Simulation summary

Within DFT (r2SCAN), MgZn5O6 (C222, #21) is found to have an E_form of -1.8 eV atom⁻¹.

La4Ge2Br3Cl (Cm, #8) was studied in rev-vdW-DF2, where its E_form equals -1.7 eV atom⁻¹.

MnFe2Ni3 (P4/mmm, #123) was studied in hybrid DFT (HSE06) (remark: doubtful), where its E_form equals -0.2 eV atom⁻¹.

Within MS2, HgIn2Se2 (R-3m, #166) (remark: doubtful: it includes the strain energy of another functional's geometry) is found to have an E_form of -0.3 eV atom⁻¹.

Ba3Ga2WO9 (P-3m1, #164) was studied in r2SCAN+D3(BJ), where its E_form equals -2.7 eV atom⁻¹.

Within PET-OMat-S (machine-learned potential), Ga6PAs3Sb2 (P-4m2) is found to have an E_form of -0.2 eV atom⁻¹.

Within TPSS, RhZnSn (F-43m) is found to have an E_form of -0.3 eV atom⁻¹.

Within DFT-LDA, Ag2In2TeS3 (C2, #5) (remark: doubtful: it includes the strain energy of another functional's geometry) is found to have an E_form of -0.4 eV atom⁻¹.

Within DFT (r2SCAN), HgZnO2 (R3m, #160) is found to have an E_form of -0.9 eV atom⁻¹.

Cd3Pt4Zn (I4/mmm, #139) was studied in DFT (PBEsol), where its E_form equals -0.4 eV atom⁻¹.

Ag2O3 (Fdd2, #43) was studied in DFT (PBEsol) (remark: doubtful: two programs disagree under PBEsol), where its E_form equals 0.0 eV atom⁻¹. Experiment gives it a formation enthalpy of 33.9 kJ/mol (298 K).

Within SCAN+rVV10, ZrWC (P-62m, #189) is found to have an E_form of 0.1 eV atom⁻¹.